DFT results

WMn₂B₄ in Immm, +4.5% biaxial strain in the (010) plane
functional: MS-PBEl
net magnetization: 0.56 μB/atom

Co₅Al₆ in Immm
functional: HSE12s
volume: 11.8 Å3/atom

Y₃Ag₄Al₂ in C2/m
functional: PET-OMat-S (machine-learned potential)
Voigt–Reuss–Hill shear modulus: 26.33 GPa
VRH Young's modulus: 69.80 GPa
Poisson's ratio (Voigt–Reuss–Hill average): 0.326
speed of sound (longitudinal, polycrystalline): 4.015 km/s
transverse wave speed c_T in a polycrystalline solid: 2.042 km/s
θ_D from the mean sound velocity: 243.2 K

VMo₃S₇Te in P3m1
functional: r²SCAN+D3(BJ)
net magnetization: 0.08 μB/atom